Calculations on WNbSi [Pnma] with r²SCAN+SOC yield a formation energy from the elements of -0.43 eV atom⁻¹. With DFT-PBEsol, we obtain for ordered FeAl0.25Ga0.75Ge [I4mm] a formation energy from the elements of -0.23 eV atom⁻¹.